DFT results

r²SCAN gives Rh (P63/mmc, #194) a theoretical density of 12.44 g/cc, a mean NN distance of 2.687 Å, a lattice parameter a of 2.690 Å, a c of 8.773 Å and a mean Rh-site bond distance (CN = 12) of 2.689 Å. Experiment gives Rh (cubic, Fm-3m) a density of 12.4 g/cm³.

r²SCAN predicts that V6Mo3ZnRu2 (Immm) has a theoretical density of 8.618 g/cc, a mean NN distance of 2.593 Å, a lattice parameter a of 4.263 Å, a cell length b of 6.070 Å, a c of 12.82 Å and a mean Ru-site bond distance (CN = 8) of 2.606 Å.

r²SCAN gives Ga5P2Sb3 (I-4m2) a theoretical density of 5.118 g/cc, a mean NN distance of 2.506 Å, a lattice parameter a of 4.144 Å, a c of 29.31 Å and a mean Ga-site bond distance (CN = 4) of 2.541 Å.

rVV10 predicts that Te (P41, #76) has a theoretical density of 5.893 g/cc, a lattice parameter a of 4.420 Å and a c of 7.364 Å. When Te (metallic, P3121) is measured, the density is 6.25 g/cm³ (293 K).

r2SCAN+rVV10 gives SnAs2Te4 (R-3m) a theoretical density of 6.338 g/cc, a mean NN distance of 2.927 Å, a lattice parameter a of 4.160 Å, a c of 40.85 Å and a mean Sn-site bond distance (CN = 6) of 3.091 Å.

r²SCAN gives CuPd2Sn (Fm-3m, #225) a theoretical density of 10.66 g/cc, a mean NN distance of 2.714 Å, a lattice parameter a of 6.268 Å and a mean Cu-site bond distance (CN = 8) of 2.714 Å. When CuPd2Sn (cabriite, Pmmm) is measured, the density is 11.1 g/cm³ (directly measured, natural mineral).

r²SCAN predicts that Zn2HgGe3As6 (C2) has a theoretical density of 5.885 g/cc, a mean NN distance of 2.454 Å, a lattice parameter a of 12.93 Å, a cell length b of 5.688 Å, a c of 8.131 Å and a conventional-cell β of 109.5 deg.

r²SCAN predicts that Sc2GaZr3N6 (C2/m) has a theoretical density of 6.216 g/cc, a mean NN distance of 2.221 Å, a lattice parameter a of 10.10 Å, a cell length b of 4.526 Å, a c of 6.370 Å and a conventional-cell β of 108.3 deg.

r²SCAN predicts that YIn3 (P63/mmc, #194) has a theoretical density of 7.280 g/cc, a mean NN distance of 3.178 Å, a lattice parameter a of 6.685 Å, a c of 5.108 Å and a mean In-site bond distance (CN = 12) of 3.264 Å.

r²SCAN predicts that CdNbPt2 (P4/mmm, #123) has a theoretical density of 14.87 g/cc, a mean NN distance of 2.818 Å, a lattice parameter a of 2.880 Å, a c of 8.017 Å and a mean Cd-site bond distance (CN = 12) of 2.906 Å.

r²SCAN gives SrLaAg2Sb2 (P-3m1, #164) a theoretical density of 6.793 g/cc, a mean NN distance of 2.966 Å, a lattice parameter a of 4.732 Å, a c of 8.643 Å and a mean Ag-site bond distance (CN = 3) of 2.742 Å.

r²SCAN gives Ag2AuIn (F-43m, #216) a theoretical density of 11.88 g/cc, a mean NN distance of 2.882 Å, a lattice parameter a of 6.656 Å and a mean Au-site bond distance (CN = 10) of 2.971 Å.

r²SCAN predicts that TaMoCN (R3m, #160) has a theoretical density of 11.62 g/cc, a mean NN distance of 2.134 Å, a lattice parameter a of 3.118 Å, a c of 15.43 Å and a mean Mo-site bond distance (CN = 6) of 2.256 Å.

r²SCAN gives Co2InGe2 (P-3m1, #164) a theoretical density of 8.336 g/cc, a mean NN distance of 2.369 Å, a lattice parameter a of 4.328 Å, a c of 4.641 Å and a mean In-site bond distance (CN = 6) of 2.593 Å.

r²SCAN gives Ti3InN (Pmmm, #47) a theoretical density of 6.016 g/cc, a mean NN distance of 2.240 Å, a lattice parameter a of 3.103 Å, a cell length b of 4.036 Å, a c of 6.004 Å and a mean Ti-site bond distance (CN = 2) of 2.060 Å. Experimentally, Ti3InN (cubic, Pm-3m) has a density of 6.15 g/cm³ (X-ray density).

GGA-PBEsol predicts that Ca2AlVO6 (Fm-3m, #225) has a theoretical density of 4.093 g/cc, a mean NN distance of 2.011 Å, a lattice parameter a of 7.443 Å and a mean Ca-site bond distance (CN = 12) of 2.631 Å.

HSE gives CdIn2SiAsP3 (Cm) a theoretical density of 4.638 g/cc, a mean NN distance of 2.384 Å, a lattice parameter a of 8.286 Å, a cell length b of 8.267 Å, a c of 6.962 Å and a conventional-cell β of 126.1 deg.

r²SCAN gives Pd7Co (Fm-3m, #225) a theoretical density of 11.39 g/cc, a mean NN distance of 2.746 Å, a lattice parameter a of 7.768 Å and a mean Co-site bond distance (CN = 12) of 2.746 Å.

r²SCAN predicts that Tl4GeBi2S (I-42m) has a theoretical density of 7.788 g/cc, a mean NN distance of 2.793 Å, a lattice parameter a of 6.557 Å, a c of 13.29 Å and a mean Tl-site bond distance (CN = 4) of 2.855 Å.

r²SCAN gives Na2LiSbSe4 (I-4, #82) a theoretical density of 3.673 g/cc, a mean NN distance of 2.639 Å, a lattice parameter a of 7.144 Å, a c of 8.692 Å and a mean Sb-site bond distance (CN = 4) of 2.491 Å.

r²SCAN gives HfBC (P63/mmc) a theoretical density of 11.85 g/cc, a mean NN distance of 1.975 Å, a lattice parameter a of 2.929 Å, a c of 7.594 Å and a mean Hf-site bond distance (CN = 12) of 2.543 Å.

GGA-PBEsol predicts that Ti4RhAu3 (I4/mmm, #139) has a theoretical density of 11.75 g/cc, a mean NN distance of 2.804 Å, a lattice parameter a of 5.627 Å, a c of 7.906 Å and a mean Ti-site bond distance (CN = 12) of 2.807 Å.

r²SCAN gives ordered Ba0.5Sr0.5C2 (P-1, #2) a theoretical density of 3.553 g/cc, a mean NN distance of 1.782 Å, a lattice parameter a of 4.515 Å, a cell length b of 7.458 Å, a c of 7.956 Å and an average distance between Ba and its 8 nearest neighbours of 3.048 Å.

r²SCAN gives ordered In0.5Ga0.5P (Cmmm, #65) a theoretical density of 4.234 g/cc, a mean NN distance of 2.413 Å, a lattice parameter a of 9.599 Å, a cell length b of 10.06 Å, a c of 4.006 Å and an average distance between Ga and its 4 nearest neighbours of 2.383 Å.